DFT (r2SCAN) predicts that Sc2Fe [I4/mmm] (no spin) has a density of 4.34 g/cm³, a cohesive energy of 4.21 eV/atom and a states at Fermi level of 0.296 per eV per atom.